Formula, Case, Method, Remark, Result
V_O + 2 H near the a-HfO2/a-SiO2 interface, "in the amorphous HfO2, 2.0 Å away from interface 1", r²SCAN, one site in one model; not checked against measurements, "energy released on binding 2 free H atoms at constant charge 0 5.55 eV; E_bind(2 H) referenced to free atoms, positive for binding, at EF = EC of a-HfO2 4.49 eV"
an O vacancy with added 2 H near the interface of HfO2 on Si(001), "6.5 Å into the amorphous HfO2 from interface 1, the upper (001) face of Si against HfO2", HSE, one site in one model; not checked against measurements, "energy released on binding 2 free H atoms at constant charge 0 5.77 eV; Eb relative to 2 isolated H atoms (Eb > 0 if bound), EF at the conduction band minimum of Si 5.53 eV"
V_O–2H complex near the Al2O3/GaN(0001) interface, "interface 1 between GaN (Ga face, (0001)) and amorphous Al2O3, 1.1 Å into the Al2O3", HSE, one site in one model; not checked against measurements, "energy released on binding 2 free H atoms at constant charge 0 5.18 eV; Eb(2 H), free-atom reference, positive if bound, EF at EC(GaN) 5.18 eV"